{"formula": "clean W(110) vs. amorphous SiO2 with 4.1 OH/nm²", "case": "initial uptake of triethylaluminium after the inhibitor aniline (100 Pa; a layer with a one-molecule gap in each cell wherever it stays), precursor supplied at 10 Pa", "xc": "transition-state theory on optB88-vdW//r2SCAN+rVV10 (no better than guessing on published processes)", "remark": "r2SCAN+rVV10 missed its lab check on sticking probabilities; first steps on ideal surfaces, not a film's selectivity; one patch of a glass that a learned potential made; the slab has a lower form; this approach missed its lab check on selectivity; uptake on W(110) may be too high", "log10 of the uptake rate on W(110) over that on SiO2 (150 °C)": 0.0, "log10 of the uptake rate on W(110) over that on SiO2 (250 °C)": 0.0, "log10 of the uptake rate on W(110) over that on SiO2 (350 °C)": 0.0}